Within BEEF-vdW on rev-vdW-DF2 geometries, an ordered monolayer of the phosphonic acid C6H6F9O3P (R-PO(OH)2 → RPO3H* + H*, R = 1H,1H,2H,2H-perfluorohexyl, H* on a surface anion) on clean (0001) facet of α-phase Al$_{2}$O$_{3}$ (remark: this kind of calculation missed its lab check; at one density or more, protons moved, so the layer isn't quite the equation's product; at one density or more, includes a rearrangement of the surface) is found to have a surface coverage that minimizes the energy per molecule (out of 2.04, 2.56 and 3.41) of 2.04 molecules/nm².